Calculated properties

1. clean TiN(100), reaction [C5H7O2]* + Ru(cymene)(chd) → [C5H7O2]Ru(cymene)* + chd (Ru(cymene)(chd) = (1,3-cyclohexadiene)(p-cymene)ruthenium) at a full inhibitor layer of acetylacetone (enol) (bound by Hacac → C5H7O2* + ½ H2; 3.4 per nm²), less one molecule per cell,, 1.78 nm² supercell, gas pressure 10 Pa: transition-state theory on r2SCAN+rVV10 (remark: not checked against measurements; a higher saddle may lie on the way; from a constrained structure, not a true saddle; with estimated vibrations) log10 of the reaction probability per collision (250 °C) -28.1